Relaxed structures from a DFT study of Cu substituting for Mo at the coincidence interface of tetragonal MoSi2(110) with bcc Ta(110)

They can include metastable forms and reference structures, such as a clean host or a free molecule. Learned potentials proposed many of the starting structures, and made any amorphous part.

A periodic cell (CuMo35Si72Ta56), relaxed in r2SCAN with the first 32 atoms held:
164
Lattice="-4.5389 7.8367 0 -9.0132 -7.8367 0 0 0 23.0665" pbc="T T T"
Ta -7.262 -4.161 19.727
Ta -6.916 -1.426 19.727
Ta -9.531 -0.243 19.727
Ta -9.186 2.493 19.727
Ta -10.165 -5.786 19.816
Ta -9.807 -2.971 19.803
Ta -4.37 -2.616 19.803
Ta -12.435 -1.868 19.816
Ta -1.448 -0.834 19.837
Ta -4.012 0.199 19.816
Ta -12.077 0.948 19.803
Ta -6.64 1.302 19.803
Ta -3.717 3.084 19.837
Ta -6.282 4.118 19.816
Si -9.293 -4.247 22.044
Si -4.885 -1.34 22.044
Si -11.562 -0.328 22.044
Si -7.155 2.578 22.044
Si -7.066 -5.446 22.104
Si -4.842 -4.059 22.104
Mo -7.089 -2.794 22.148
Si -9.336 -1.528 22.104
Si -7.111 -0.141 22.104
Si -2.608 -0.109 22.122
Mo -9.358 1.125 22.148
Si -2.557 2.359 22.122
Si -4.878 3.809 22.122
Si -4.826 6.277 22.122
Mo -9.31 -6.772 22.207
Mo -11.579 -2.854 22.207
Mo -4.868 1.185 22.207
Mo -7.137 5.104 22.207
Si -8.205 -6.08 1.316
Mo -10.459 -4.77 1.33
Mo -5.954 -4.753 1.295
Si -8.207 -3.464 1.294
Si -10.474 -2.161 1.319
Si -5.972 -2.122 1.294
Mo -12.728 -0.852 1.329
Mo -8.224 -0.834 1.296
Mo -3.719 -0.816 1.329
Si -10.475 0.453 1.294
Si -5.974 0.493 1.319
Si -1.451 0.473 1.329
Si -8.24 1.795 1.294
Si -3.715 1.777 1.331
Mo -5.988 3.102 1.33
Si -8.242 4.412 1.316
Si -3.719 4.392 1.331
Si -5.983 5.695 1.329
Mo -9.333 -6.713 3.59
Si -7.068 -5.399 3.563
Si -9.352 -4.106 3.577
Si -4.84 -4.106 3.563
Mo -11.601 -2.795 3.593
Mo -7.09 -2.792 3.579
Si -9.337 -1.48 3.577
Si -4.827 -1.479 3.577
Si -11.62 -0.19 3.577
Si -7.11 -0.189 3.577
Si -2.591 -0.187 3.583
Mo -9.357 1.124 3.579
Mo -4.846 1.126 3.593
Si -7.095 2.437 3.577
Si -2.573 2.438 3.584
Si -4.86 3.73 3.584
Mo -7.114 5.045 3.59
Si -4.842 6.355 3.583
Si -8.224 -6.07 5.831
Mo -10.465 -4.758 5.847
Mo -5.954 -4.753 5.837
Si -8.206 -3.439 5.841
Si -5.974 -2.143 5.84
Mo -12.739 -0.834 5.846
Mo -3.708 -0.834 5.846
Si -10.473 0.474 5.84
Si -8.241 1.77 5.841
Mo -5.982 3.089 5.847
Si -8.223 4.401 5.831
Si -10.487 -2.152 5.852
Mo -8.223 -0.834 5.862
Si -5.96 0.483 5.852
Si -1.435 0.478 5.852
Si -3.726 1.773 5.851
Si -3.708 4.395 5.851
Si -5.998 5.691 5.852
Si -7.073 -5.42 8.037
Si -4.835 -4.085 8.037
Mo -9.295 -6.72 8.135
Si -9.331 -4.116 8.122
Mo -11.596 -2.814 8.104
Mo -7.084 -2.806 8.124
Si -9.341 -1.51 8.133
Si -4.846 -1.461 8.107
Si -11.601 -0.208 8.107
Si -7.105 -0.159 8.133
Si -2.581 -0.177 8.104
Mo -9.363 1.137 8.124
Mo -4.851 1.146 8.104
Si -7.116 2.447 8.122
Si -2.582 2.437 8.107
Si -4.851 3.731 8.106
Mo -7.152 5.051 8.135
Si -4.853 6.345 8.104
Cu -5.954 -4.753 10.072
Mo -10.424 -4.813 10.291
Si -5.977 -2.038 10.337
Mo -12.706 -0.902 10.288
Mo -8.223 -0.835 10.33
Mo -3.74 -0.767 10.288
Si -10.47 0.369 10.337
Mo -6.022 3.144 10.291
Si -1.428 0.396 10.388
Si -3.746 1.855 10.381
Si -3.687 4.313 10.381
Si -6.006 5.772 10.388
Si -8.182 -6.238 10.539
Si -8.138 -3.51 10.451
Si -10.411 -2.292 10.48
Si -6.036 0.623 10.48
Si -8.309 1.841 10.451
Si -8.265 4.569 10.539
Ta -5.789 -3.419 12.604
Ta -10.659 1.75 12.605
Ta -8.72 -4.945 12.748
Ta -11.306 -3.813 12.697
Ta -2.841 -1.732 12.706
Ta -10.949 -0.981 12.704
Ta -5.499 -0.689 12.704
Ta -0.054 0.063 12.706
Ta -2.588 1.134 12.666
Ta -5.141 2.144 12.697
Ta -7.727 3.276 12.747
Ta -4.846 5.034 12.666
Ta -8.411 -2.212 12.759
Ta -8.036 0.543 12.759
Ta -7.248 -4.186 15.058
Ta -9.832 -3.055 15.109
Ta -4.342 -2.541 15.059
Ta -12.425 -1.935 15.071
Ta -6.921 -1.401 15.077
Ta -1.448 -0.834 15.111
Ta -9.526 -0.268 15.077
Ta -4.023 0.266 15.071
Ta -12.106 0.872 15.059
Ta -6.615 1.386 15.109
Ta -1.153 1.973 15.083
Ta -9.199 2.517 15.058
Ta -3.717 3.084 15.108
Ta -6.281 4.195 15.083
Ta -8.704 -5.021 17.393
Ta -11.291 -3.898 17.434
Ta -5.783 -3.358 17.381
Ta -8.389 -2.236 17.402
Ta -2.884 -1.687 17.429
Ta -10.97 -1.095 17.386
Ta -5.477 -0.574 17.386
Ta -0.011 0.019 17.429
Ta -8.058 0.567 17.402
Ta -2.582 1.125 17.409
Ta -10.665 1.689 17.381
Ta -5.156 2.229 17.435
Ta -7.743 3.352 17.393
Ta -4.852 5.043 17.409

A periodic cell (CuMo35Si72Ta56), relaxed in r2SCAN with the first 32 atoms held:
164
Lattice="-4.5389 7.8367 0 -9.0132 -7.8367 0 0 0 23.0665" pbc="T T T"
Ta -7.262 -4.161 19.727
Ta -6.916 -1.426 19.727
Ta -9.531 -0.243 19.727
Ta -9.186 2.493 19.727
Ta -10.165 -5.786 19.816
Ta -9.807 -2.971 19.803
Ta -4.37 -2.616 19.803
Ta -12.435 -1.868 19.816
Ta -1.448 -0.834 19.837
Ta -4.012 0.199 19.816
Ta -12.077 0.948 19.803
Ta -6.64 1.302 19.803
Ta -3.717 3.084 19.837
Ta -6.282 4.118 19.816
Si -9.293 -4.247 22.044
Si -4.885 -1.34 22.044
Si -11.562 -0.328 22.044
Si -7.155 2.578 22.044
Si -7.066 -5.446 22.104
Si -4.842 -4.059 22.104
Mo -7.089 -2.794 22.148
Si -9.336 -1.528 22.104
Si -7.111 -0.141 22.104
Si -2.608 -0.109 22.122
Mo -9.358 1.125 22.148
Si -2.557 2.359 22.122
Si -4.878 3.809 22.122
Si -4.826 6.277 22.122
Mo -9.31 -6.772 22.207
Mo -11.579 -2.854 22.207
Mo -4.868 1.185 22.207
Mo -7.137 5.104 22.207
Si -8.206 -6.079 1.318
Mo -10.461 -4.77 1.329
Mo -5.957 -4.753 1.297
Si -8.209 -3.465 1.295
Si -10.476 -2.161 1.319
Si -5.975 -2.123 1.294
Mo -12.73 -0.852 1.328
Mo -8.226 -0.835 1.297
Mo -3.722 -0.817 1.328
Si -10.478 0.454 1.295
Si -5.976 0.492 1.318
Si -1.452 0.474 1.328
Si -8.244 1.795 1.296
Si -3.718 1.776 1.33
Mo -5.991 3.101 1.328
Si -8.246 4.41 1.317
Si -3.722 4.392 1.33
Si -5.987 5.694 1.329
Mo -9.337 -6.714 3.589
Si -7.072 -5.399 3.577
Si -9.355 -4.106 3.579
Si -4.847 -4.109 3.574
Mo -11.606 -2.795 3.591
Mo -7.093 -2.794 3.581
Si -9.34 -1.48 3.577
Si -4.833 -1.481 3.572
Si -11.623 -0.188 3.578
Si -7.116 -0.189 3.576
Si -2.597 -0.188 3.574
Mo -9.363 1.125 3.582
Mo -4.852 1.126 3.589
Si -7.102 2.437 3.578
Si -2.578 2.438 3.579
Si -4.867 3.729 3.581
Mo -7.12 5.042 3.589
Si -4.846 6.355 3.577
Si -8.226 -6.065 5.849
Mo -10.473 -4.758 5.845
Si -8.208 -3.437 5.849
Si -5.987 -2.15 5.841
Si -10.49 -2.147 5.847
Mo -12.744 -0.832 5.841
Mo -3.719 -0.835 5.838
Si -10.478 0.479 5.849
Si -5.971 0.477 5.846
Si -1.442 0.479 5.837
Si -8.256 1.767 5.85
Si -3.734 1.77 5.844
Si -8.241 4.392 5.84
Si -3.711 4.396 5.842
Si -6 5.688 5.837
Mo -5.966 -4.752 5.854
Mo -8.228 -0.836 5.856
Mo -5.989 3.084 5.852
Mo -9.356 -6.748 8.128
Si -7.08 -5.427 8.13
Si -9.349 -4.115 8.104
Si -4.84 -4.087 8.132
Mo -11.595 -2.818 8.092
Si -9.353 -1.5 8.13
Si -4.837 -1.47 8.062
Si -11.617 -0.205 8.106
Si -7.108 -0.158 8.14
Si -2.593 -0.193 8.053
Mo -9.371 1.122 8.132
Mo -4.849 1.118 8.109
Si -7.12 2.442 8.107
Si -2.602 2.422 8.102
Si -4.848 3.73 8.089
Mo -7.138 5.06 8.098
Si -4.86 6.337 8.088
Mo -7.072 -2.781 8.16
Cu -3.726 -0.74 10.161
Mo -10.461 -4.818 10.267
Mo -5.963 -4.748 10.341
Mo -12.736 -0.9 10.27
Mo -8.235 -0.822 10.341
Mo -6.008 3.151 10.258
Si -8.239 -3.497 10.393
Si -10.489 0.424 10.391
Si -1.387 0.402 10.418
Si -6.059 0.662 10.449
Si -8.267 1.83 10.414
Si -3.772 1.874 10.396
Si -3.7 4.327 10.378
Si -5.984 5.721 10.354
Si -8.156 -6.21 10.457
Si -10.44 -2.29 10.454
Si -6.069 -2.126 10.45
Si -8.285 4.542 10.453
Ta -2.871 -1.747 12.647
Ta -5.459 -0.641 12.588
Ta -2.595 1.133 12.635
Ta -8.993 -7.73 12.694
Ta -8.664 -4.938 12.691
Ta -11.292 -3.828 12.677
Ta -10.918 -1.017 12.692
Ta -5.162 2.192 12.677
Ta -7.772 3.294 12.694
Ta -4.857 5.081 12.66
Ta -5.745 -3.38 12.768
Ta -8.357 -2.215 12.763
Ta -8.021 0.533 12.786
Ta -10.644 1.713 12.768
Ta -4.014 0.286 15.036
Ta -10.154 -5.861 15.068
Ta -7.247 -4.187 15.095
Ta -9.83 -3.064 15.103
Ta -4.298 -2.514 15.075
Ta -12.423 -1.939 15.063
Ta -6.898 -1.399 15.086
Ta -1.455 -0.838 15.067
Ta -9.511 -0.277 15.098
Ta -12.097 0.858 15.108
Ta -6.598 1.392 15.097
Ta -9.175 2.528 15.095
Ta -3.711 3.083 15.085
Ta -6.27 4.194 15.067
Ta -8.708 -5.018 17.391
Ta -5.776 -3.35 17.393
Ta -8.385 -2.233 17.398
Ta -2.875 -1.684 17.419
Ta -10.972 -1.102 17.39
Ta -5.459 -0.57 17.383
Ta -0.012 0.017 17.426
Ta -8.043 0.565 17.399
Ta -2.577 1.122 17.399
Ta -10.658 1.688 17.397
Ta -5.144 2.231 17.424
Ta -7.731 3.352 17.398
Ta -2.283 3.931 17.425
Ta -4.849 5.044 17.403

A periodic cell (CuMo35Si72Ta56), relaxed in r2SCAN with the first 32 atoms held:
164
Lattice="-4.5389 7.8367 0 -9.0132 -7.8367 0 0 0 23.0665" pbc="T T T"
Ta -7.262 -4.161 19.727
Ta -6.916 -1.426 19.727
Ta -9.531 -0.243 19.727
Ta -9.186 2.493 19.727
Ta -10.165 -5.786 19.816
Ta -9.807 -2.971 19.803
Ta -4.37 -2.616 19.803
Ta -12.435 -1.868 19.816
Ta -1.448 -0.834 19.837
Ta -4.012 0.199 19.816
Ta -12.077 0.948 19.803
Ta -6.64 1.302 19.803
Ta -3.717 3.084 19.837
Ta -6.282 4.118 19.816
Si -9.293 -4.247 22.044
Si -4.885 -1.34 22.044
Si -11.562 -0.328 22.044
Si -7.155 2.578 22.044
Si -7.066 -5.446 22.104
Si -4.842 -4.059 22.104
Mo -7.089 -2.794 22.148
Si -9.336 -1.528 22.104
Si -7.111 -0.141 22.104
Si -2.608 -0.109 22.122
Mo -9.358 1.125 22.148
Si -2.557 2.359 22.122
Si -4.878 3.809 22.122
Si -4.826 6.277 22.122
Mo -9.31 -6.772 22.207
Mo -11.579 -2.854 22.207
Mo -4.868 1.185 22.207
Mo -7.137 5.104 22.207
Si -8.203 -6.077 1.316
Mo -10.459 -4.769 1.326
Mo -5.954 -4.751 1.293
Si -8.207 -3.464 1.295
Si -10.472 -2.159 1.318
Si -5.971 -2.122 1.292
Mo -12.728 -0.85 1.324
Mo -8.222 -0.833 1.294
Mo -3.717 -0.818 1.321
Si -10.475 0.455 1.294
Si -5.972 0.493 1.317
Si -1.45 0.475 1.327
Si -8.24 1.797 1.292
Si -3.716 1.776 1.328
Mo -5.989 3.104 1.321
Si -8.243 4.411 1.318
Si -3.72 4.393 1.328
Si -5.983 5.695 1.33
Mo -9.329 -6.709 3.582
Si -7.067 -5.395 3.572
Si -9.352 -4.103 3.578
Si -4.844 -4.108 3.572
Mo -11.6 -2.792 3.582
Mo -7.09 -2.792 3.573
Si -9.333 -1.478 3.576
Si -4.832 -1.48 3.567
Si -11.617 -0.186 3.573
Si -7.11 -0.187 3.577
Si -2.588 -0.183 3.569
Mo -9.359 1.125 3.573
Mo -4.845 1.127 3.576
Si -7.1 2.435 3.569
Si -2.573 2.439 3.58
Si -4.856 3.732 3.571
Mo -7.114 5.045 3.592
Si -4.838 6.36 3.575
Si -8.213 -6.065 5.84
Mo -10.474 -4.754 5.842
Mo -5.957 -4.753 5.844
Si -8.199 -3.44 5.841
Si -10.485 -2.139 5.838
Si -5.965 -2.142 5.836
Mo -12.728 -0.832 5.833
Mo -3.703 -0.842 5.809
Si -10.47 0.487 5.841
Si -1.445 0.474 5.83
Si -8.233 1.78 5.84
Mo -5.986 3.097 5.813
Si -8.24 4.395 5.84
Si -3.718 4.392 5.834
Si -5.987 5.697 5.836
Mo -8.213 -0.827 5.855
Si -5.943 0.491 5.852
Si -3.741 1.761 5.851
Mo -9.338 -6.728 8.088
Si -7.071 -5.42 8.121
Si -9.333 -4.115 8.102
Si -4.837 -4.078 8.123
Mo -11.599 -2.82 8.094
Mo -7.085 -2.78 8.124
Si -9.343 -1.503 8.13
Si -4.826 -1.464 8.087
Si -11.607 -0.197 8.099
Si -7.127 -0.172 8.125
Si -2.582 -0.191 8.076
Mo -9.341 1.13 8.13
Si -2.561 2.445 8.09
Si -7.1 2.473 8.104
Si -4.872 3.741 8.084
Mo -7.122 5.065 8.081
Si -4.854 6.356 8.083
Cu -4.862 1.157 8.217
Mo -3.735 -0.75 10.24
Mo -10.463 -4.81 10.268
Mo -5.956 -4.748 10.332
Mo -12.716 -0.886 10.269
Mo -8.208 -0.824 10.335
Mo -6.01 3.164 10.284
Si -8.162 -6.202 10.447
Si -8.197 -3.488 10.389
Si -5.961 -2.079 10.387
Si -10.475 0.433 10.387
Si -1.432 0.411 10.37
Si -8.246 1.824 10.389
Si -3.701 4.33 10.351
Si -8.297 4.557 10.441
Si -6.023 5.792 10.356
Si -10.425 -2.285 10.455
Si -3.75 1.871 10.479
Si -6.04 0.647 10.582
Ta -4.861 5.045 12.644
Ta -9.023 -7.761 12.671
Ta -8.682 -4.936 12.688
Ta -11.308 -3.848 12.669
Ta -2.884 -1.769 12.672
Ta -10.944 -1.019 12.688
Ta -5.498 -0.67 12.727
Ta -2.58 1.111 12.679
Ta -5.157 2.154 12.746
Ta -7.785 3.259 12.679
Ta -5.793 -3.393 12.762
Ta -8.402 -2.207 12.768
Ta -8.046 0.528 12.776
Ta -10.669 1.712 12.761
Ta -7.266 -4.198 15.096
Ta -9.847 -3.065 15.101
Ta -4.337 -2.533 15.103
Ta -6.926 -1.404 15.108
Ta -1.446 -0.841 15.089
Ta -9.53 -0.277 15.096
Ta -4.012 0.266 15.083
Ta -12.111 0.854 15.1
Ta -6.608 1.383 15.117
Ta -1.146 1.971 15.072
Ta -9.192 2.52 15.092
Ta -3.715 3.078 15.103
Ta -6.284 4.186 15.06
Ta -3.42 5.889 15.057
Ta -8.711 -5.021 17.391
Ta -5.786 -3.358 17.399
Ta -8.397 -2.235 17.401
Ta -2.879 -1.689 17.427
Ta -10.98 -1.102 17.391
Ta -5.47 -0.573 17.398
Ta -0.014 0.014 17.43
Ta -8.056 0.563 17.401
Ta -2.581 1.121 17.408
Ta -10.667 1.683 17.397
Ta -5.152 2.234 17.433
Ta -7.741 3.349 17.391
Ta -2.285 3.933 17.431
Ta -4.851 5.042 17.403

A periodic cell (CuMo35Si72Ta56), relaxed in r2SCAN with the first 32 atoms held:
164
Lattice="-4.5389 7.8367 0 -9.0132 -7.8367 0 0 0 23.0665" pbc="T T T"
Ta -7.262 -4.161 19.727
Ta -6.916 -1.426 19.727
Ta -9.531 -0.243 19.727
Ta -9.186 2.493 19.727
Ta -10.165 -5.786 19.816
Ta -9.807 -2.971 19.803
Ta -4.37 -2.616 19.803
Ta -12.435 -1.868 19.816
Ta -1.448 -0.834 19.837
Ta -4.012 0.199 19.816
Ta -12.077 0.948 19.803
Ta -6.64 1.302 19.803
Ta -3.717 3.084 19.837
Ta -6.282 4.118 19.816
Si -9.293 -4.247 22.044
Si -4.885 -1.34 22.044
Si -11.562 -0.328 22.044
Si -7.155 2.578 22.044
Si -7.066 -5.446 22.104
Si -4.842 -4.059 22.104
Mo -7.089 -2.794 22.148
Si -9.336 -1.528 22.104
Si -7.111 -0.141 22.104
Si -2.608 -0.109 22.122
Mo -9.358 1.125 22.148
Si -2.557 2.359 22.122
Si -4.878 3.809 22.122
Si -4.826 6.277 22.122
Mo -9.31 -6.772 22.207
Mo -11.579 -2.854 22.207
Mo -4.868 1.185 22.207
Mo -7.137 5.104 22.207
Si -8.204 -6.079 1.315
Mo -10.458 -4.769 1.326
Mo -5.953 -4.755 1.29
Si -8.206 -3.464 1.29
Si -10.473 -2.16 1.316
Si -5.972 -2.123 1.29
Mo -12.728 -0.851 1.326
Mo -8.225 -0.832 1.29
Mo -3.72 -0.817 1.326
Si -10.476 0.454 1.295
Si -5.974 0.493 1.315
Si -1.451 0.473 1.329
Si -8.241 1.796 1.295
Si -3.714 1.777 1.329
Mo -5.989 3.102 1.326
Si -8.243 4.41 1.315
Si -3.72 4.392 1.329
Si -5.983 5.694 1.329
Mo -9.334 -6.713 3.583
Si -7.071 -5.401 3.565
Si -9.352 -4.106 3.571
Si -4.839 -4.106 3.566
Mo -11.602 -2.795 3.584
Mo -7.089 -2.793 3.562
Si -9.339 -1.481 3.566
Si -4.827 -1.48 3.571
Si -11.622 -0.189 3.576
Si -7.107 -0.186 3.565
Si -2.593 -0.188 3.58
Mo -9.359 1.125 3.585
Mo -4.844 1.126 3.583
Si -7.095 2.439 3.576
Si -2.572 2.438 3.58
Si -4.86 3.73 3.577
Mo -7.115 5.045 3.584
Si -4.843 6.357 3.577
Si -8.207 -6.063 5.84
Mo -5.953 -4.761 5.826
Mo -10.456 -4.748 5.844
Si -8.189 -3.437 5.821
Si -10.474 -2.14 5.838
Si -5.989 -2.15 5.82
Mo -12.741 -0.837 5.836
Mo -8.225 -0.826 5.826
Mo -3.723 -0.838 5.844
Si -10.478 0.476 5.846
Si -5.972 0.476 5.84
Si -1.437 0.475 5.838
Si -8.239 1.774 5.846
Si -3.729 1.775 5.838
Mo -5.977 3.087 5.836
Si -8.243 4.39 5.838
Si -3.708 4.402 5.84
Si -5.996 5.685 5.84
Mo -9.321 -6.722 8.093
Si -7.064 -5.423 8.129
Si -9.352 -4.133 8.102
Si -4.848 -4.097 8.12
Mo -11.574 -2.809 8.094
Cu -7.09 -2.792 8.074
Si -9.331 -1.489 8.12
Si -4.827 -1.453 8.102
Si -11.609 -0.201 8.103
Si -7.115 -0.163 8.13
Si -2.579 -0.181 8.093
Mo -9.359 1.125 8.126
Mo -4.858 1.136 8.093
Si -2.586 2.432 8.093
Si -7.109 2.452 8.103
Si -4.849 3.738 8.09
Mo -7.144 5.059 8.094
Si -4.855 6.349 8.089
Mo -10.43 -4.8 10.272
Mo -5.969 -4.759 10.341
Mo -12.72 -0.895 10.273
Mo -8.209 -0.827 10.341
Mo -3.749 -0.786 10.271
Mo -5.997 3.146 10.273
Si -10.408 -2.286 10.445
Si -10.479 0.429 10.386
Si -1.424 0.396 10.374
Si -8.24 1.821 10.386
Si -3.741 1.855 10.374
Si -3.688 4.325 10.367
Si -8.309 4.536 10.445
Si -6.015 5.761 10.366
Si -8.161 -6.205 10.465
Si -8.174 -3.493 10.474
Si -6.006 -2.093 10.473
Si -6.017 0.619 10.465
Ta -2.582 1.125 12.648
Ta -9.028 -7.759 12.679
Ta -8.674 -4.934 12.717
Ta -11.294 -3.836 12.673
Ta -2.883 -1.75 12.673
Ta -10.938 -1.013 12.687
Ta -5.502 -0.653 12.716
Ta -5.149 2.173 12.678
Ta -7.777 3.263 12.687
Ta -4.852 5.043 12.652
Ta -5.79 -3.389 12.808
Ta -8.387 -2.199 12.809
Ta -8.048 0.539 12.76
Ta -10.667 1.711 12.76
Ta -7.261 -4.193 15.115
Ta -9.847 -3.064 15.114
Ta -4.331 -2.523 15.113
Ta -6.916 -1.393 15.115
Ta -1.447 -0.837 15.088
Ta -9.53 -0.275 15.097
Ta -4.016 0.276 15.068
Ta -12.112 0.857 15.105
Ta -6.605 1.393 15.104
Ta -1.149 1.974 15.068
Ta -9.186 2.525 15.097
Ta -3.717 3.087 15.087
Ta -6.285 4.193 15.061
Ta -3.419 5.894 15.061
Ta -8.708 -5.02 17.396
Ta -5.781 -3.354 17.408
Ta -8.397 -2.232 17.408
Ta -2.879 -1.684 17.43
Ta -10.981 -1.1 17.392
Ta -5.47 -0.566 17.396
Ta -0.016 0.014 17.431
Ta -8.053 0.568 17.399
Ta -2.582 1.125 17.403
Ta -10.663 1.683 17.399
Ta -5.149 2.236 17.431
Ta -7.736 3.35 17.392
Ta -2.286 3.934 17.43
Ta -4.852 5.043 17.403

A slab (CuMo35Si72Ta56), relaxed in r2SCAN with the first 32 atoms held:
164
Lattice="-4.5389 7.8367 0 -9.0132 -7.8367 0 0 0 33.63" pbc="T T F"
Ta -7.262 -4.16 13.429
Ta -6.917 -1.425 13.429
Ta -9.532 -0.241 13.429
Ta -9.186 2.494 13.429
Ta -10.166 -5.785 13.518
Ta -9.808 -2.969 13.505
Ta -4.371 -2.615 13.505
Ta -12.436 -1.866 13.518
Ta -1.448 -0.833 13.539
Ta -4.013 0.201 13.518
Ta -12.078 0.949 13.505
Ta -6.64 1.304 13.505
Ta -3.718 3.086 13.539
Ta -6.283 4.119 13.518
Si -9.293 -4.246 15.746
Si -4.886 -1.339 15.746
Si -11.563 -0.327 15.746
Si -7.155 2.58 15.746
Si -7.067 -5.445 15.807
Si -4.843 -4.058 15.807
Mo -7.089 -2.792 15.85
Si -9.337 -1.526 15.807
Si -7.112 -0.139 15.807
Si -2.609 -0.108 15.824
Mo -9.359 1.126 15.85
Si -2.557 2.36 15.824
Si -4.878 3.811 15.824
Si -4.827 6.279 15.824
Mo -9.31 -6.771 15.909
Mo -11.58 -2.852 15.909
Mo -4.868 1.186 15.909
Mo -7.138 5.105 15.909
Ta -8.697 -5.037 6.498
Ta -5.798 -3.347 6.491
Ta -8.382 -2.232 6.492
Ta -2.897 -1.661 6.495
Ta -10.966 -1.118 6.499
Ta -5.483 -0.543 6.498
Ta -0.001 0 6.495
Ta -8.067 0.571 6.491
Ta -2.583 1.129 6.505
Ta -10.651 1.686 6.491
Ta -5.166 2.257 6.495
Ta -7.752 3.376 6.499
Ta -2.27 3.919 6.495
Ta -4.853 5.047 6.505
Ta -10.146 -5.872 8.774
Ta -7.248 -4.189 8.76
Ta -9.834 -3.073 8.764
Ta -4.346 -2.507 8.763
Ta -12.416 -1.953 8.774
Ta -6.932 -1.391 8.76
Ta -1.449 -0.831 8.776
Ta -9.517 -0.271 8.76
Ta -4.033 0.292 8.774
Ta -12.103 0.846 8.763
Ta -6.615 1.411 8.764
Ta -9.202 2.527 8.76
Ta -3.718 3.088 8.776
Ta -6.303 4.21 8.774
Ta -8.708 -5.014 11.094
Ta -5.781 -3.347 11.097
Ta -8.399 -2.235 11.097
Ta -2.879 -1.685 11.132
Ta -10.978 -1.095 11.094
Ta -5.472 -0.568 11.094
Ta -0.019 0.022 11.132
Ta -8.051 0.571 11.097
Ta -2.583 1.128 11.113
Ta -10.668 1.684 11.097
Ta -5.148 2.234 11.132
Ta -7.741 3.35 11.094
Ta -2.288 3.941 11.132
Ta -4.853 5.046 11.112
Si -8.205 -6.077 18.087
Mo -10.459 -4.768 18.098
Mo -5.955 -4.752 18.065
Si -8.209 -3.463 18.063
Si -10.475 -2.159 18.088
Si -5.972 -2.122 18.061
Mo -12.729 -0.85 18.098
Mo -8.225 -0.833 18.065
Mo -3.719 -0.816 18.092
Si -10.478 0.455 18.064
Si -5.974 0.494 18.087
Si -1.45 0.476 18.097
Si -8.241 1.797 18.063
Si -3.715 1.778 18.099
Mo -5.988 3.102 18.092
Si -8.242 4.41 18.087
Si -3.72 4.394 18.099
Si -5.983 5.695 18.099
Si -7.071 -5.398 20.345
Si -4.84 -4.107 20.342
Mo -7.091 -2.793 20.343
Si -9.341 -1.479 20.345
Si -4.827 -1.48 20.336
Si -7.11 -0.186 20.34
Si -2.592 -0.187 20.34
Mo -9.359 1.126 20.346
Si -7.097 2.438 20.348
Si -4.843 6.357 20.35
Mo -9.333 -6.71 20.356
Si -9.351 -4.103 20.351
Mo -11.604 -2.792 20.359
Si -11.62 -0.185 20.35
Mo -4.847 1.13 20.351
Si -2.574 2.441 20.351
Si -4.861 3.731 20.352
Mo -7.113 5.042 20.351
Si -8.217 -6.061 22.626
Mo -10.468 -4.753 22.617
Mo -5.958 -4.749 22.614
Si -8.208 -3.441 22.621
Si -10.485 -2.144 22.62
Si -5.981 -2.15 22.594
Mo -12.742 -0.829 22.614
Mo -8.223 -0.836 22.61
Mo -3.708 -0.833 22.587
Si -10.479 0.479 22.616
Si -5.964 0.479 22.607
Si -1.434 0.484 22.6
Si -8.242 1.773 22.611
Si -3.723 1.776 22.61
Mo -5.978 3.085 22.618
Si -8.232 4.395 22.608
Si -3.712 4.398 22.617
Si -5.991 5.692 22.609
Si -4.833 -1.485 24.797
Si -2.582 -0.181 24.799
Mo -9.358 -6.72 24.889
Si -7.064 -5.398 24.915
Si -9.362 -4.104 24.916
Si -4.833 -4.11 24.898
Mo -11.604 -2.79 24.856
Mo -7.069 -2.782 24.887
Si -9.333 -1.471 24.905
Si -11.632 -0.194 24.907
Si -7.11 -0.18 24.899
Mo -9.362 1.125 24.854
Mo -4.832 1.105 24.855
Si -7.086 2.444 24.898
Si -2.582 2.444 24.901
Si -4.868 3.727 24.899
Mo -7.122 5.066 24.856
Si -4.843 6.351 24.901
Cu -3.708 -0.833 26.82
Mo -5.933 -4.746 27.049
Mo -5.977 3.085 27.03
Mo -10.494 -4.755 27.051
Si -10.506 -2.155 27.135
Mo -12.754 -0.844 27.053
Mo -8.213 -0.821 27.051
Si -10.46 0.49 27.133
Si -5.949 0.515 27.149
Si -8.261 1.761 27.148
Si -3.763 1.777 27.149
Si -8.19 4.392 27.149
Si -6.005 5.655 27.15
Si -8.242 -6.069 27.177
Si -8.185 -3.432 27.176
Si -5.991 -2.155 27.176
Si -1.423 0.491 27.178
Si -3.691 4.41 27.15
